With r2SCAN+rVV10, we obtain for a N atom occupying an O lattice site (site 3 of 3) in ordered Ge0.25Sn0.75O2 (Immm) (1 of 16 replaced) (remark: doubtful: it includes the strain energy of another functional's geometry) a substitution energy of 4.42 eV. Calculations on Ge substituting for Si (next to 4 Co) in Co2NiSi6 (P-3m1) (1 in 24) with DFT (LDA) (remark: doubtful: it includes the strain energy of another functional's geometry) yield a substitution energy of 0.73 eV. With DFT-PBE, we obtain for a La atom occupying an Y lattice site in B2 MgY (1 of 16 replaced) a substitution energy of 0.04 eV. Calculations on Si substituting for As (next to 6 Zr) in ZrTiAs2 (P-6m2) (1 in 16) with DFT-PBEsol yield a substitution energy of 1.17 eV. With DFT (LDA), we obtain for Ge substituting for In in CuIn2S4 (I41/amd) (1 in 8) (remark: doubtful: it includes the strain energy of another functional's geometry) a substitution energy of 0.29 eV. With DFT (LDA), we obtain for a Sb atom occupying a Se lattice site (site 1 of 2) in Al4TeSe2S (P3m1) (1 of 8 replaced) (remark: doubtful: it includes the strain energy of another functional's geometry) a substitution energy of 2.37 eV. With DFT-r2SCAN, we obtain for a P atom occupying a S lattice site in ordered SnS0.5Te0.5 (R-3m) (1 of 7 replaced) a substitution energy of 1.11 eV. With MACE-MPA-0 (machine-learned potential), we obtain for O substituting for N (next to 2 Al and 2 Ga) in GaAl2N3 (P2) (1 in 12) a substitution energy of -2.08 eV. With LAK, we obtain for Sn substituting for Ga (site 2 of 2) in GaAlN2 (P3m1) (1 in 8) (remark: doubtful: it includes the strain energy of another functional's geometry) a substitution energy of 4.20 eV. With DFT (LDA), we obtain for a N atom occupying an O lattice site in montroydite (mercury monoxide) (1 of 16 replaced) (remark: doubtful: it includes the strain energy of another functional's geometry) a substitution energy of 3.41 eV. With PET-OMat-S (machine-learned potential), we obtain for a Fe atom occupying a Ni lattice site in ε-FeSi-type nickel monosilicide (1 of 16 replaced) a substitution energy of -0.57 eV. With AM05, we obtain for a Sr atom occupying a La lattice site in LaZnSbS (P4/nmm) (1 of 8 replaced) (remark: doubtful: it includes the strain energy of another functional's geometry) a substitution energy of 1.21 eV.